Within DFT-HSE06, the S-F pair ($\mathrm{S_{O}}$–$\mathrm{F_{O}}$) in beta-Ga$_{2}$O$_{3}$ [C2/m] (remark: the host may rearrange around F_O–S_O(+5); F_O–S_O(+5) may not be converged; S_O(+4) may not be converged; the host may rearrange around S_O(+4)) is found to have an E$_{b}$ (Fermi level at the host's own trapped hole's level, energy released on pairing) of -0.98 eV. The H-S pair ($\mathrm{H_{i}}$–$\mathrm{S_{N}}$) in GaN was studied in DFT-HSE06, where its E$_{b}$ ($\mathrm{S_{N}}^{+1}$ + $\mathrm{H_{i}}^{+1}$ -> ($\mathrm{S_{N}}$-$\mathrm{H_{i}}$)$^{+2}$, energy released on pairing) equals -0.50 eV and its E$_{b}$ ($\mathrm{S_{N}}^{+1}$ + $\mathrm{H_{i}}^{-1}$ -> ($\mathrm{S_{N}}$-$\mathrm{H_{i}}$)$^{0}$, energy released on pairing) equals 0.81 eV.